DFT results

[RPBE] MoSi2 (space group I4/mmm, No. 139), C11b-type structure, fully relaxed shear deformation in the (010)[100] system (remark: not checked against measurements; in r2SCAN an instability sets in before the peak): engineering shear strain γ at the ideal shear strength = 28 %
[PBEsol] Mo (space group Im-3m, No. 229), shear plane (112), shear direction [11-1], remaining stresses zero (remark: not checked against measurements; in r2SCAN an instability sets in before the peak): engineering shear strain γ at the ideal shear strength = 35 %
[RPBE] BN (space group F-43m), in shear on (111) along [-1-12], other stresses relaxed (remark: not checked against measurements): engineering shear strain γ at the ideal shear strength = 24.5 %
[RPBE] Pt (space group Fm-3m), in shear on (110) along [001], other stresses relaxed (remark: not checked against measurements; sensitive to the electronic smearing; in r2SCAN an instability sets in before the peak): engineering shear strain γ at the ideal shear strength = 16 %